Computed values

Calculations on CsCl-type CoSi in Pm-3m, #221 (+1% axial strain along [001] at fixed cross-section) with DFT-r2SCAN yield a density of states within about 0.2 eV of the Fermi level of 0.437 states/eV per atom, a mean Fermi velocity of 2.905 10⁵ m/s, a spin polarisation near the Fermi level of -60.05 %, a largest spin moment on one atom of 0.979 μB, an energy relative to the unstrained cell of 1.016 meV/atom and a uniaxial stress, positive in tension of 3.321 GPa.